Relaxed structures from a DFT study of the reaction TiCl4 → TiCl3* + Cl* (dissociative adsorption) on bare rutile TiO2(110)

They can include metastable forms and reference structures, such as a clean host or a free molecule. Learned potentials proposed many of the starting structures, and made any amorphous part.

A slab (Cl4H12O78Ti37), relaxed in r2SCAN+rVV10 with the first 54 atoms held:
131
Lattice="10.9719 0 0 3.3121 10.4601 0 0 0 30" pbc="T T F"
H 0.693 0.504 6
H 3.074 2.247 6
H 5.455 3.991 6
H 7.835 5.734 6
H 10.216 7.477 6
H 12.597 9.221 6
H 6.201 1.511 6.433
O 2.484 1.582 6.391
O 4.865 3.325 6.391
H 8.581 3.255 6.433
H 10.962 4.998 6.433
O 7.245 5.068 6.391
H 2.371 6.741 6.433
O 9.626 6.812 6.391
H 4.751 8.485 6.433
O 12.007 8.555 6.391
H 7.132 10.228 6.433
O 3.415 10.299 6.391
O 6.676 0.872 7.001
O 9.057 2.615 7.001
O 11.438 4.358 7.001
O 2.846 6.102 7.001
O 5.227 7.845 7.001
O 7.608 9.588 7.001
Ti 0 0 8.27
Ti 5.486 0 8.27
O 9.032 0.152 8.27
O 4.321 1.591 8.27
Ti 2.381 1.743 8.27
Ti 7.867 1.743 8.27
O 11.413 1.895 8.27
O 6.701 3.335 8.27
Ti 4.761 3.487 8.27
Ti 10.247 3.487 8.27
O 2.821 3.639 8.27
O 9.082 5.078 8.27
Ti 1.656 5.23 8.27
Ti 7.142 5.23 8.27
O 5.202 5.382 8.27
O 11.463 6.821 8.27
Ti 4.037 6.973 8.27
Ti 9.523 6.973 8.27
O 7.583 7.125 8.27
O 2.871 8.565 8.27
Ti 6.417 8.717 8.27
Ti 11.903 8.717 8.27
O 9.963 8.869 8.27
O 5.252 10.308 8.27
O 6.676 0.872 9.538
O 9.057 2.615 9.538
O 11.438 4.358 9.538
O 2.846 6.102 9.538
O 5.227 7.845 9.538
O 7.608 9.588 9.538
O 2.405 1.734 10.313
O 4.778 3.472 10.313
O 7.158 5.215 10.305
O 9.544 6.963 10.304
O 11.921 8.704 10.304
O 3.337 10.451 10.305
O 8.644 0.693 11.548
Ti 1.241 0.838 11.473
Ti 3.614 2.575 11.492
Ti 5.986 4.312 11.472
Ti 8.371 6.059 11.457
O 7.194 7.666 11.549
Ti 10.755 7.805 11.468
Ti 13.14 9.55 11.457
O 4.741 1.029 11.57
O 11.025 2.438 11.554
O 7.119 2.772 11.565
O 2.432 4.181 11.556
O 9.501 4.517 11.558
O 4.813 5.923 11.554
O 11.881 6.261 11.559
O 3.29 8.004 11.558
O 9.575 9.409 11.55
O 5.672 9.747 11.566
Ti 6.711 0.836 11.685
Ti 9.091 2.58 11.684
Ti 11.47 4.325 11.683
Ti 2.881 6.066 11.682
Ti 5.261 7.811 11.684
Ti 7.643 9.552 11.685
O 7.164 5.229 12.835
O 9.537 6.967 12.842
O 11.918 8.71 12.843
O 3.32 10.449 12.834
O 2.393 1.736 12.858
O 4.777 3.482 12.858
O 6.704 0.846 13.53
O 9.078 2.598 13.527
O 11.455 4.349 13.527
O 2.861 6.09 13.527
O 5.247 7.827 13.527
O 7.635 9.562 13.529
Ti 7.162 5.22 14.626
Ti 9.538 6.964 14.636
Ti 11.921 8.706 14.636
Ti 3.327 10.449 14.626
Ti 2.397 1.729 14.67
Ti 4.781 3.478 14.67
O 4.313 1.614 14.93
O 11.442 1.836 14.934
O 6.707 3.368 14.929
O 5.26 5.344 14.933
O 5.229 10.321 14.929
O 9.075 0.096 14.968
Ti 7.886 1.729 15.011
Ti 10.262 3.475 15.01
O 2.867 3.588 14.958
O 9.076 5.109 14.959
Ti 1.669 5.223 15.001
O 11.451 6.849 14.967
Ti 4.055 6.964 15.01
O 7.634 7.075 14.968
O 2.855 8.588 14.959
Ti 6.436 8.703 15.012
O 10.011 8.816 14.974
Ti 8.817 10.446 15.01
O 6.684 0.872 16.078
O 9.074 2.605 16.078
O 11.466 4.335 16.075
O 2.872 6.076 16.075
O 5.243 7.833 16.078
O 7.615 9.588 16.078
Cl 2.185 1.497 17.595
Cl 5.064 3.612 17.595
Ti 3.26 3.05 18.71
Cl 2.003 4.757 19.075
Cl 3.884 2.203 20.598

A slab (Cl4H12O78Ti37), relaxed in r2SCAN+rVV10 with the first 54 atoms held:
131
Lattice="10.9719 0 0 3.3121 10.4601 0 0 0 30" pbc="T T F"
H 0.693 0.504 6
H 3.074 2.247 6
H 5.455 3.991 6
H 7.835 5.734 6
H 10.216 7.477 6
H 12.597 9.221 6
H 6.201 1.511 6.433
O 2.484 1.582 6.391
O 4.865 3.325 6.391
H 8.581 3.255 6.433
H 10.962 4.998 6.433
O 7.245 5.068 6.391
H 2.371 6.741 6.433
O 9.626 6.812 6.391
H 4.751 8.485 6.433
O 12.007 8.555 6.391
H 7.132 10.228 6.433
O 3.415 10.299 6.391
O 6.676 0.872 7.001
O 9.057 2.615 7.001
O 11.438 4.358 7.001
O 2.846 6.102 7.001
O 5.227 7.845 7.001
O 7.608 9.588 7.001
Ti 0 0 8.27
Ti 5.486 0 8.27
O 9.032 0.152 8.27
O 4.321 1.591 8.27
Ti 2.381 1.743 8.27
Ti 7.867 1.743 8.27
O 11.413 1.895 8.27
O 6.701 3.335 8.27
Ti 4.761 3.487 8.27
Ti 10.247 3.487 8.27
O 2.821 3.639 8.27
O 9.082 5.078 8.27
Ti 1.656 5.23 8.27
Ti 7.142 5.23 8.27
O 5.202 5.382 8.27
O 11.463 6.821 8.27
Ti 4.037 6.973 8.27
Ti 9.523 6.973 8.27
O 7.583 7.125 8.27
O 2.871 8.565 8.27
Ti 6.417 8.717 8.27
Ti 11.903 8.717 8.27
O 9.963 8.869 8.27
O 5.252 10.308 8.27
O 6.676 0.872 9.538
O 9.057 2.615 9.538
O 11.438 4.358 9.538
O 2.846 6.102 9.538
O 5.227 7.845 9.538
O 7.608 9.588 9.538
O 2.405 1.735 10.313
O 4.778 3.472 10.313
O 7.158 5.215 10.305
O 9.544 6.962 10.304
O 11.922 8.704 10.304
O 3.337 10.451 10.305
O 8.643 0.693 11.548
Ti 1.241 0.837 11.473
Ti 3.613 2.575 11.491
Ti 5.987 4.31 11.472
Ti 8.372 6.058 11.458
O 7.194 7.667 11.548
Ti 10.756 7.804 11.467
O 9.575 9.409 11.55
Ti 13.141 9.548 11.458
O 4.741 1.028 11.566
O 11.025 2.437 11.555
O 7.12 2.772 11.564
O 2.432 4.181 11.56
O 9.5 4.516 11.558
O 4.812 5.923 11.555
O 11.881 6.261 11.56
O 3.291 8.004 11.558
O 5.672 9.747 11.564
Ti 6.711 0.834 11.682
Ti 9.091 2.578 11.684
Ti 11.47 4.324 11.686
Ti 2.88 6.066 11.686
Ti 5.262 7.809 11.684
Ti 7.641 9.553 11.682
O 7.162 5.229 12.835
O 9.537 6.966 12.842
O 11.919 8.71 12.842
O 3.32 10.45 12.835
O 2.395 1.733 12.858
O 4.779 3.478 12.857
O 6.701 0.848 13.527
O 9.077 2.597 13.527
O 11.451 4.35 13.529
O 2.861 6.094 13.529
O 5.248 7.828 13.527
O 7.633 9.566 13.527
Ti 7.16 5.221 14.627
Ti 9.54 6.962 14.636
Ti 11.921 8.705 14.636
Ti 3.326 10.448 14.627
Ti 2.394 1.731 14.669
Ti 4.781 3.478 14.669
O 11.443 1.837 14.938
O 6.707 3.368 14.927
O 2.865 3.591 14.937
O 5.259 5.344 14.937
O 5.229 10.321 14.927
O 9.073 0.096 14.967
O 4.31 1.617 14.95
Ti 7.885 1.731 15.01
Ti 10.262 3.477 15.011
O 9.074 5.109 14.96
Ti 1.672 5.219 15.011
O 11.451 6.85 14.966
Ti 4.052 6.964 15.011
O 7.635 7.077 14.967
O 2.856 8.59 14.96
Ti 6.434 8.703 15.01
O 10.01 8.816 14.969
Ti 8.818 10.443 15
O 6.681 0.872 16.075
O 9.072 2.604 16.077
O 11.462 4.336 16.078
O 2.871 6.08 16.078
O 5.244 7.835 16.078
O 7.616 9.592 16.075
Cl 2.119 1.599 17.606
Cl 4.991 3.701 17.606
Ti 3.925 2.144 18.724
Cl 5.178 0.432 19.078
Cl 3.33 2.96 20.635

A slab (Cl4H12O78Ti37), relaxed in r2SCAN+rVV10 with the first 54 atoms held:
131
Lattice="10.9719 0 0 3.3121 10.4601 0 0 0 30" pbc="T T F"
H 0.693 0.504 6
H 3.074 2.247 6
H 5.455 3.991 6
H 7.835 5.734 6
H 10.216 7.477 6
H 12.597 9.221 6
H 6.201 1.511 6.433
O 2.484 1.582 6.391
O 4.865 3.325 6.391
H 8.581 3.255 6.433
H 10.962 4.998 6.433
O 7.245 5.068 6.391
H 2.371 6.741 6.433
O 9.626 6.812 6.391
H 4.751 8.485 6.433
O 12.007 8.555 6.391
H 7.132 10.228 6.433
O 3.415 10.298 6.391
O 6.676 0.872 7.001
O 9.057 2.615 7.001
O 11.438 4.358 7.001
O 2.846 6.102 7.001
O 5.227 7.845 7.001
O 7.608 9.588 7.001
Ti 0 0 8.27
Ti 5.486 0 8.27
O 9.032 0.152 8.27
O 4.321 1.591 8.27
Ti 2.381 1.743 8.27
Ti 7.867 1.743 8.27
O 11.413 1.895 8.27
O 6.701 3.335 8.27
Ti 4.761 3.487 8.27
Ti 10.247 3.487 8.27
O 2.822 3.639 8.27
O 9.082 5.078 8.27
Ti 1.656 5.23 8.27
Ti 7.142 5.23 8.27
O 5.202 5.382 8.27
O 11.463 6.821 8.27
Ti 4.037 6.973 8.27
Ti 9.523 6.973 8.27
O 7.583 7.125 8.27
O 2.871 8.565 8.27
Ti 6.417 8.717 8.27
Ti 11.903 8.717 8.27
O 9.964 8.869 8.27
O 5.252 10.308 8.27
O 6.676 0.872 9.538
O 9.057 2.615 9.538
O 11.438 4.358 9.538
O 2.846 6.102 9.538
O 5.227 7.845 9.538
O 7.608 9.588 9.538
O 2.393 1.728 10.296
O 4.794 3.489 10.296
O 7.16 5.223 10.313
O 9.527 6.954 10.296
O 11.93 8.712 10.295
O 3.333 10.448 10.313
Ti 3.629 2.618 11.404
Ti 10.71 7.802 11.403
O 8.638 0.695 11.542
Ti 1.221 0.843 11.491
O 4.751 1.03 11.541
O 11.025 2.443 11.541
O 2.423 4.185 11.535
O 11.878 6.249 11.54
O 9.574 9.421 11.535
Ti 13.127 9.564 11.491
Ti 6.692 0.856 11.569
O 7.123 2.758 11.554
Ti 11.459 4.343 11.57
Ti 6.036 4.388 11.577
O 9.515 4.509 11.554
O 4.797 5.933 11.562
Ti 8.297 6.041 11.577
O 7.19 7.686 11.562
O 3.288 8.001 11.563
O 5.674 9.749 11.563
Ti 9.079 2.594 11.676
Ti 2.868 6.082 11.682
Ti 5.249 7.827 11.683
Ti 7.632 9.567 11.683
O 2.41 1.739 12.827
O 4.759 3.471 12.828
O 7.158 5.222 12.844
O 9.552 6.981 12.828
O 11.912 8.696 12.826
O 3.326 10.455 12.862
O 6.691 0.861 13.507
O 9.077 2.599 13.529
O 11.455 4.347 13.506
O 2.846 6.086 13.535
O 5.236 7.844 13.534
O 7.633 9.593 13.535
Ti 2.408 1.734 14.612
Ti 4.781 3.488 14.617
Ti 9.528 6.964 14.616
Ti 11.917 8.696 14.611
Ti 10.972 0.012 14.701
Ti 7.765 1.666 14.819
Ti 10.364 3.569 14.82
O 9.044 0.116 14.885
O 4.313 1.62 14.948
O 11.455 1.881 14.888
O 6.698 3.334 14.901
O 2.871 3.596 14.947
O 9.096 5.089 14.902
O 5.224 5.326 14.928
O 11.45 6.847 14.948
O 7.642 7.096 14.929
O 2.847 8.594 14.941
O 10.001 8.817 14.945
O 5.243 10.349 14.942
Ti 1.713 5.25 15.011
Ti 4.059 6.98 15.004
Ti 6.416 8.707 15.005
Ti 8.775 10.42 15.011
Ti 7.159 5.221 15.131
O 6.709 0.866 16.027
O 11.444 4.336 16.026
O 2.87 6.104 16.086
O 5.242 7.837 16.077
O 7.611 9.574 16.086
O 9.111 2.555 16.182
Cl 7.197 5.167 17.355
Cl 10.823 0.184 17.495
Ti 9.514 2.009 17.813
Cl 7.762 1.438 18.964
Cl 10.635 3.481 18.95

A slab (Cl4H12O78Ti37), relaxed in r2SCAN+rVV10 with the first 54 atoms held:
131
Lattice="10.9719 0 0 3.3121 10.4601 0 0 0 30" pbc="T T F"
H 0.693 0.504 6
H 3.074 2.247 6
H 5.455 3.991 6
H 7.835 5.734 6
H 10.216 7.477 6
H 12.597 9.221 6
H 6.201 1.511 6.433
O 2.484 1.582 6.391
O 4.865 3.325 6.391
H 8.581 3.255 6.433
H 10.962 4.998 6.433
O 7.245 5.068 6.391
H 2.371 6.741 6.433
O 9.626 6.812 6.391
H 4.751 8.485 6.433
O 12.007 8.555 6.391
H 7.132 10.228 6.433
O 3.415 10.299 6.391
O 6.676 0.872 7.001
O 9.057 2.615 7.001
O 11.438 4.358 7.001
O 2.846 6.102 7.001
O 5.227 7.845 7.001
O 7.608 9.588 7.001
Ti 0 0 8.27
Ti 5.486 0 8.27
O 9.032 0.152 8.27
O 4.321 1.591 8.27
Ti 2.381 1.743 8.27
Ti 7.867 1.743 8.27
O 11.413 1.895 8.27
O 6.701 3.335 8.27
Ti 4.761 3.487 8.27
Ti 10.247 3.487 8.27
O 2.821 3.639 8.27
O 9.082 5.078 8.27
Ti 1.656 5.23 8.27
Ti 7.142 5.23 8.27
O 5.202 5.382 8.27
O 11.463 6.821 8.27
Ti 4.037 6.973 8.27
Ti 9.523 6.973 8.27
O 7.583 7.125 8.27
O 2.871 8.565 8.27
Ti 6.417 8.717 8.27
Ti 11.903 8.717 8.27
O 9.963 8.869 8.27
O 5.252 10.308 8.27
O 6.676 0.872 9.538
O 9.057 2.615 9.538
O 11.438 4.358 9.538
O 2.846 6.102 9.538
O 5.227 7.845 9.538
O 7.608 9.588 9.538
O 2.393 1.728 10.295
O 4.794 3.489 10.295
O 7.159 5.224 10.313
O 9.526 6.955 10.296
O 11.93 8.712 10.295
O 3.333 10.448 10.312
Ti 3.619 2.631 11.403
Ti 10.702 7.813 11.403
O 8.638 0.695 11.542
Ti 1.216 0.851 11.491
O 4.751 1.031 11.541
O 11.024 2.443 11.542
O 2.423 4.185 11.535
O 11.877 6.25 11.54
O 9.573 9.422 11.535
Ti 13.121 9.573 11.491
Ti 6.683 0.864 11.57
O 7.123 2.759 11.554
Ti 6.031 4.394 11.577
Ti 11.449 4.355 11.569
O 9.514 4.51 11.554
O 4.797 5.934 11.562
Ti 8.288 6.051 11.576
O 7.189 7.686 11.562
O 3.288 8.002 11.563
O 5.673 9.749 11.563
Ti 9.077 2.597 11.677
Ti 2.864 6.088 11.683
Ti 5.243 7.831 11.683
Ti 7.625 9.576 11.683
O 2.411 1.739 12.826
O 4.759 3.472 12.828
O 7.157 5.224 12.844
O 9.552 6.981 12.828
O 11.912 8.697 12.826
O 3.325 10.455 12.863
O 6.691 0.862 13.507
O 9.076 2.6 13.529
O 11.454 4.35 13.507
O 2.844 6.088 13.535
O 5.235 7.846 13.534
O 7.632 9.594 13.535
Ti 2.408 1.734 14.611
Ti 4.781 3.489 14.617
Ti 9.527 6.965 14.617
Ti 11.916 8.696 14.611
Ti 10.97 0.015 14.701
Ti 7.763 1.667 14.82
Ti 10.362 3.57 14.82
O 9.043 0.117 14.886
O 4.312 1.621 14.948
O 11.455 1.883 14.885
O 6.698 3.335 14.901
O 2.87 3.597 14.947
O 9.095 5.09 14.901
O 5.224 5.327 14.927
O 11.45 6.847 14.948
O 7.641 7.097 14.927
O 2.847 8.596 14.942
O 10.001 8.818 14.947
O 5.242 10.35 14.941
Ti 1.713 5.249 15.011
Ti 4.057 6.982 15.006
Ti 6.415 8.708 15.005
Ti 8.773 10.421 15.012
Ti 7.157 5.223 15.13
O 6.707 0.867 16.027
O 11.443 4.335 16.027
O 2.87 6.104 16.086
O 5.241 7.838 16.077
O 7.609 9.575 16.086
O 9.11 2.554 16.183
Cl 7.197 5.169 17.354
Cl 10.844 0.2 17.494
Ti 9.511 2.005 17.813
Cl 7.765 1.399 18.954
Cl 10.601 3.496 18.957

A slab (Cl4H12O78Ti37), relaxed in r2SCAN+rVV10 with the first 54 atoms held:
131
Lattice="10.9719 0 0 3.3121 10.4601 0 0 0 30" pbc="T T F"
H 0.693 0.504 6
H 3.074 2.247 6
H 5.455 3.991 6
H 7.835 5.734 6
H 10.216 7.477 6
H 12.597 9.221 6
H 6.201 1.511 6.433
O 2.484 1.582 6.391
O 4.865 3.325 6.391
H 8.581 3.255 6.433
H 10.962 4.998 6.433
O 7.245 5.068 6.391
H 2.371 6.741 6.433
O 9.626 6.812 6.391
H 4.751 8.485 6.433
O 12.007 8.555 6.391
H 7.132 10.228 6.433
O 3.415 10.298 6.391
O 6.676 0.872 7.001
O 9.057 2.615 7.001
O 11.438 4.358 7.001
O 2.846 6.102 7.001
O 5.227 7.845 7.001
O 7.608 9.588 7.001
Ti 0 0 8.27
Ti 5.486 0 8.27
O 9.032 0.152 8.27
O 4.321 1.591 8.27
Ti 2.381 1.743 8.27
Ti 7.867 1.743 8.27
O 11.413 1.895 8.27
O 6.701 3.335 8.27
Ti 4.761 3.487 8.27
Ti 10.247 3.487 8.27
O 2.822 3.639 8.27
O 9.082 5.078 8.27
Ti 1.656 5.23 8.27
Ti 7.142 5.23 8.27
O 5.202 5.382 8.27
O 11.463 6.821 8.27
Ti 4.037 6.973 8.27
Ti 9.523 6.973 8.27
O 7.583 7.125 8.27
O 2.871 8.565 8.27
Ti 6.417 8.717 8.27
Ti 11.903 8.717 8.27
O 9.964 8.869 8.27
O 5.252 10.308 8.27
O 6.676 0.872 9.538
O 9.057 2.615 9.538
O 11.438 4.358 9.538
O 2.846 6.102 9.538
O 5.227 7.845 9.538
O 7.608 9.588 9.538
O 2.387 1.722 10.311
O 4.778 3.481 10.296
O 7.164 5.228 10.301
O 9.525 6.957 10.289
O 11.937 8.723 10.289
O 3.344 10.457 10.321
Ti 3.6 2.603 11.423
Ti 10.698 7.849 11.381
O 8.637 0.704 11.538
O 11.015 2.448 11.541
Ti 9.057 2.578 11.53
O 7.133 2.762 11.528
O 2.422 4.192 11.536
Ti 6.008 4.404 11.548
Ti 11.459 4.377 11.531
O 11.879 6.249 11.517
O 9.576 9.427 11.543
Ti 13.164 9.589 11.489
Ti 1.217 0.882 11.589
O 4.747 1.028 11.56
O 9.512 4.51 11.554
O 4.787 5.929 11.559
Ti 8.286 6.048 11.582
O 7.186 7.687 11.56
O 3.289 7.996 11.564
O 5.675 9.741 11.581
Ti 6.681 0.874 11.679
Ti 2.857 6.09 11.678
Ti 5.247 7.842 11.679
Ti 7.617 9.576 11.672
O 4.796 3.462 12.815
O 7.147 5.225 12.83
O 9.552 6.991 12.818
O 11.912 8.672 12.815
O 2.396 1.747 12.869
O 3.317 10.453 12.874
O 6.708 0.891 13.546
O 9.03 2.593 13.477
O 11.473 4.388 13.48
O 2.809 6.091 13.548
O 5.225 7.82 13.535
O 7.649 9.586 13.536
Ti 10.164 3.603 14.508
Ti 4.81 3.468 14.593
Ti 9.519 6.998 14.6
Ti 11.918 8.684 14.59
O 9.014 0.089 14.822
Ti 2.426 1.754 14.752
O 2.893 3.646 14.822
O 9.088 5.106 14.843
Ti 3.329 10.425 14.781
O 4.344 1.631 14.921
O 11.426 1.884 14.897
O 6.723 3.348 14.935
O 5.221 5.329 14.928
O 7.641 7.108 14.927
O 2.838 8.561 14.926
O 10.007 8.827 14.94
O 5.241 10.331 14.886
Ti 7.858 1.674 14.988
Ti 1.724 5.242 14.993
O 11.424 6.809 14.969
Ti 4.069 6.982 15.001
Ti 6.432 8.717 14.994
Ti 8.797 10.435 15.005
Ti 7.115 5.236 15.147
O 9.278 2.587 16.044
O 6.72 0.864 16.079
O 11.407 4.147 16.054
O 2.852 6.069 16.079
O 5.238 7.839 16.065
O 7.613 9.596 16.071
Ti 10.928 2.578 16.963
Cl 10.719 0.154 17.248
Cl 2.309 2.036 17.25
Cl 7.232 5.218 17.35
Cl 10.45 3.198 18.998
